formula & space group & system & theory & remark & result \\
\hline
HfTiN2O & Cm & - & PBEsol & - & shortest Ti–X distance (X in the first shell) 1.912 Å; d$_{max}$ from Ti to its first coordination shell 2.301 Å \\
MgLa2TiO6 & P21/c & - & PBE & - & shortest Ti–X distance (X in the first shell) 1.974 Å; d$_{max}$ from Ti to its first coordination shell 1.990 Å \\
Ti$_{3}$ZrGe$_{4}$Si$_{4}$ & C2 & - & r2SCAN & - & shortest Ti–X distance (X in the first shell) 2.587 Å; d$_{max}$ from Ti to its first coordination shell 3.332 Å \\
NiTiZr$_{2}$Si$_{4}$ & Pm & - & PBEsol & - & shortest Ti–X distance (X in the first shell) 2.545 Å; d$_{max}$ from Ti to its first coordination shell 2.728 Å \\
VNbTi$_{2}$O$_{8}$ & Cm & - & PBEsol & - & shortest Ti–X distance (X in the first shell) 1.836 Å; d$_{max}$ from Ti to its first coordination shell 2.159 Å \\
NiTiGeSi & Pm & - & PBEsol & - & shortest Ti–X distance (X in the first shell) 2.566 Å; d$_{max}$ from Ti to its first coordination shell 3.250 Å \\
Mo$_{2}$TiHfSi$_{8}$ & Pm & - & r2SCAN & - & shortest Ti–X distance (X in the first shell) 2.569 Å; d$_{max}$ from Ti to its first coordination shell 2.827 Å \\
TiZrHf$_{2}$Si$_{4}$ & Pm & - & r2SCAN & - & shortest Ti–X distance (X in the first shell) 2.627 Å; d$_{max}$ from Ti to its first coordination shell 2.804 Å \\
hafnium titanate & C2/m & - & PBE & - & shortest Ti–X distance (X in the first shell) 1.886 Å \\
BST50 & Pm & - & PBEsol & - & shortest Ti–X distance (X in the first shell) 1.857 Å; d$_{max}$ from Ti to its first coordination shell 2.131 Å \\
TiZrBa$_{2}$O$_{6}$ & P4/mmm & +1.5% uniaxial strain along [001] & LDA & doubtful & shortest Ti–X distance (X in the first shell) 1.899 Å \\
VTi$_{3}$Si$_{4}$ & Pm & - & PBEsol & - & shortest Ti–X distance (X in the first shell) 2.503 Å; d$_{max}$ from Ti to its first coordination shell 2.733 Å \\
TiSiO4 & C2 & - & PBEsol & - & shortest Ti–X distance (X in the first shell) 1.793 Å; d$_{max}$ from Ti to its first coordination shell 1.822 Å \\
HfTiN2 & C2/m & - & r2SCAN & - & shortest Ti–X distance (X in the first shell) 2.136 Å; d$_{max}$ from Ti to its first coordination shell 2.285 Å \\
Ti$_{3}$HfO$_{8}$ & P2/m & - & PBE & - & shortest Ti–X distance (X in the first shell) 1.977 Å; d$_{max}$ from Ti to its first coordination shell 1.991 Å \\
zirconium titanate & P2$_{1}$/m & - & r2SCAN & doubtful: the cell's symmetry or starting geometry may have kept it from a lower structure & shortest Ti–X distance (X in the first shell) 1.749 Å; d$_{max}$ from Ti to its first coordination shell 2.043 Å \\